Computed values

At the DFT-LDA level, ZrTi2N3 [Immm] (+1% biaxial strain in the (001) plane, other dimensions held) shows an average DOS within approximately ±0.2 eV of the Fermi level of 0.433 states/eV per atom.

At the SCAN level, AgAl [No. 187] (-0.8% biaxial strain in the (0001) plane) shows an average DOS within approximately ±0.2 eV of the Fermi level of 0.228 states/eV per atom, a ⟨v_F⟩ of 10.11 10⁵ m/s, an energy difference ΔE with respect to the unstrained lattice of 1.404 meV per atom and a mean in-plane normal stress in the tension-positive convention of -0.877 GPa.

At the GGA-PBEsol level, GePt2Si [No. 26] (+2% biaxial strain in the (001) plane) shows an average DOS within approximately ±0.2 eV of the Fermi level of 0.259 states/eV per atom, an energy difference ΔE with respect to the unstrained lattice of 8.483 meV per atom and a mean in-plane normal stress in the tension-positive convention of 4.459 GPa.

According to LDA (VWN)+SOC, MgZr3 [No. 221] has an average DOS within approximately ±0.2 eV of the Fermi level of 1.033 states/eV per atom.

According to GGA-PBE, CoNi2PtSi4 [No. 6] (on the lattice of PtPdNi2Si4) has an average DOS within approximately ±0.2 eV of the Fermi level of 0.301 states/eV per atom.

According to r²SCAN, Au2AgSn [Amm2] has an average DOS within approximately ±0.2 eV of the Fermi level of 0.261 states/eV per atom.

According to GGA-PBEsol, a freestanding sheet of PdS4Se2Ta2 (+1% biaxial strain in its plane) has an average DOS within approximately ±0.2 eV of the Fermi level of 0.135 states/eV per atom.

According to r²SCAN, Fe3Mn2Pt3 [No. 25] has an average DOS within approximately ±0.2 eV of the Fermi level of 0.685 states/eV per atom, a spin polarization near the Fermi level of -49.34 % and a largest atomic spin magnetic moment of 3.572 μB.